Calculations on epsilon-titanium dihydride with revPBE (remark: doubtful) yield a mean Fermi velocity of 1.994 10⁵ m/s.
With GGA-PBE, we obtain for WC [P63mc] (on the lattice of WN) a mean Fermi velocity of 3.837 10⁵ m/s.
With DFT-LDA, we obtain for trigonal MoSiC$_{2}$ [P3m1] (+0.8% biaxial strain parallel to (0001)) a mean Fermi velocity of 3.513 10⁵ m/s.
With DFT-LDA, we obtain for Al [Fm-3m] (remark: doubtful) a mean Fermi velocity of 15.02 10⁵ m/s.
With GGA-PBE, we obtain for elemental silver (Ag) a mean Fermi velocity of 13.99 10⁵ m/s, a shear modulus (Hill average) of 29.36 GPa, a Young's modulus (Hill average) of 79.72 GPa, an elastic constant C11 of 114.4 GPa, an elastic constant C12 of 82.79 GPa and an elastic constant C44 of 44.36 GPa. Measurements on Ag (Fm-3m) find a shear modulus of 28 GPa (single crystal), a Young's modulus of 80 GPa (fcc), a C11 of 124 GPa (A1, single crystal, 298 K, adiabatic), a C12 of 93.4 GPa (single crystal, 293 K) and a C44 of 43.7 GPa (single crystal).
With GGA-PBE, we obtain for trigonal AuAgPdSn [P3m1] (lattice parameters set to AuCuPdSn values) (remark: doubtful) a mean Fermi velocity of 7.679 10⁵ m/s.
Calculations on trigonal TiMoN$_{2}$ [P$\bar{3}$m1] with GGA-PBE yield a mean Fermi velocity of 3.620 10⁵ m/s.
Calculations on TaTiSi2 [Cmmm] with DFT-LDA (remark: doubtful) yield a mean Fermi velocity of 4.627 10⁵ m/s.
Calculations on rocksalt indium(III) antimonide with GGA-PBE (remark: doubtful) yield a mean Fermi velocity of 9.609 10⁵ m/s.
Calculations on cubic RuCoAl$_{2}$ [Fm$\bar{3}$m] with GGA-PBE yield a mean Fermi velocity of 4.720 10⁵ m/s, a shear modulus (Hill average) of 112.2 GPa, a Young's modulus (Hill average) of 281.5 GPa, an elastic constant C11 of 322.7 GPa, an elastic constant C12 of 125.1 GPa and an elastic constant C44 of 122.2 GPa.
With DFT-LDA, we obtain for rhombohedral Pb$_{2}$CGe [R3m] (+5.4% shear deformation between [0001] and [1$\bar{1}$00]) (remark: doubtful) a mean Fermi velocity of 7.776 10⁵ m/s.
With rSCAN, we obtain for AuAg3 [Cmmm] (+1.5% uniaxial strain along [001]) (remark: doubtful) a mean Fermi velocity of 11.78 10⁵ m/s.